With r2SCAN meta-GGA, we obtain for Cs₄La₇Th₅Ge₁₀Se₁₄ in #1 a net magnetization of 0.00 μ_B/atom.

Calculations on layered hexagonal MgMoN₂ with r²SCAN+rVV10 yield a B0 of 269 GPa.

With r2SCAN meta-GGA, we obtain for the (011̄5) surface of BiIn₃(BO₃)₄ in #167 a surface energy γ of 1.06 J m-2.

Calculations on Li6InN3 in Pnma with r2SCAN meta-GGA yield a formation energy from the elements of -0.44 eV/atom.